Simulation summary

Crystal  Space group  System  Theory  Result
Ca0.25Y0.75Mo6S8  R-3  random alloy  DFT (r2SCAN)  mean nearest neighbour distances (Ca–S) 2.98 Å; mean nearest neighbour distances (Y–S) 2.93 Å
Ca<sub>0.022</sub>Zn<sub>0.978</sub>Se  F-43m  configurationally random alloy  DFT (r2SCAN)  mean nearest neighbour distances (Zn–Se) 2.46 Å; mean nearest neighbour distances (Ca–Se) 2.75 Å
Hf<sub>2</sub>Ge<sub>0.5</sub>Ni<sub>0.5</sub>  I4/mcm  configurationally random alloy  DFT (r2SCAN)  mean nearest neighbour distances (Hf–Ge) 2.80 Å; mean nearest neighbour distances (Hf–Ni) 2.76 Å; mean nearest neighbour distances (Ge–Ge) 2.75 Å; mean nearest neighbour distances (Ge–Ni) 2.62 Å; mean nearest neighbour distances (Ni–Ni) 2.54 Å
Sn<sub>0.255</sub>Pb<sub>0.745</sub>S  Fm-3m  configurationally random alloy  r2SCAN+rVV10  mean nearest neighbour distances (Pb–S) 2.97 Å; mean nearest neighbour distances (Sn–S) 2.93 Å
V<sub>0.125</sub>In<sub>0.875</sub>N  P6<sub>3</sub>mc  configurationally random alloy  DFT (r2SCAN)  mean nearest neighbour distances (In–N) 2.17 Å; mean nearest neighbour distances (V–N) 1.99 Å
Mo<sub>0.048</sub>Hf<sub>0.952</sub>S<sub>2</sub>  P-3m1  configurationally random alloy  r2SCAN+rVV10  mean nearest neighbour distances (Hf–S) 2.54 Å; mean nearest neighbour distances (Mo–S) 2.48 Å
PtFe<sub>2.25</sub>Cu<sub>0.75</sub>  Pm-3m  configurationally random alloy  DFT (r2SCAN)  mean nearest neighbour distances (Pt–Cu) 2.63 Å; mean nearest neighbour distances (Pt–Fe) 2.64 Å; mean nearest neighbour distances (Cu–Cu) 2.60 Å; mean nearest neighbour distances (Cu–Fe) 2.64 Å; mean nearest neighbour distances (Fe–Fe) 2.64 Å
Ca<sub>1.5</sub>Sr<sub>0.5</sub>CuO<sub>3</sub>  Immm  configurationally random alloy  DFT (r2SCAN)  mean nearest neighbour distances (Sr–O) 2.54 Å; mean nearest neighbour distances (Ca–O) 2.47 Å
Ti<sub>0.133</sub>Hg<sub>0.867</sub>Se  F-43m  configurationally random alloy  r2SCAN+rVV10  mean nearest neighbour distances (Hg–Se) 2.67 Å; mean nearest neighbour distances (Ti–Se) 2.53 Å
BaZr<sub>0.7</sub>Si<sub>0.3</sub>(PO<sub>4</sub>)<sub>2</sub>  C2/m  configurationally random alloy  DFT (r2SCAN)  mean nearest neighbour distances (Zr–O) 2.07 Å; mean nearest neighbour distances (Si–O) 1.79 Å
Cr<sub>0.5</sub>W<sub>0.5</sub>B  I4<sub>1</sub>/amd  configurationally random alloy  DFT (r2SCAN)  mean nearest neighbour distances (W–B) 2.31 Å; mean nearest neighbour distances (Cr–B) 2.25 Å
Bi1.5Ir0.5Te3  R-3m  random alloy  r2SCAN+rVV10  mean nearest neighbour distances (Bi–Te) 3.16 Å; mean nearest neighbour distances (Ir–Te) 2.73 Å
LuScSi<sub>2</sub>O<sub>7</sub>  C2/m  configurationally random alloy  DFT (r2SCAN)  mean nearest neighbour distances (Lu–O) 2.21 Å; mean nearest neighbour distances (Sc–O) 2.14 Å
In<sub>2</sub>Si<sub>1.5</sub>Ge<sub>0.5</sub>O<sub>7</sub>  C2/m  configurationally random alloy  DFT (r2SCAN)  mean nearest neighbour distances (Si–O) 1.63 Å; mean nearest neighbour distances (Ge–O) 1.74 Å
LaPt<sub>0.767</sub>Rh<sub>0.233</sub>  Cmcm  configurationally random alloy  DFT (r2SCAN)  mean nearest neighbour distances (La–Rh) 3.06 Å; mean nearest neighbour distances (La–Pt) 3.10 Å; mean nearest neighbour distances (Rh–Rh) 3.08 Å; mean nearest neighbour distances (Rh–Pt) 3.04 Å; mean nearest neighbour distances (Pt–Pt) 3.03 Å
RuHf<sub>0.767</sub>Al<sub>0.233</sub>  Pm-3m  configurationally random alloy  DFT (r2SCAN)  mean nearest neighbour distances (Ru–Al) 2.73 Å; mean nearest neighbour distances (Ru–Hf) 2.76 Å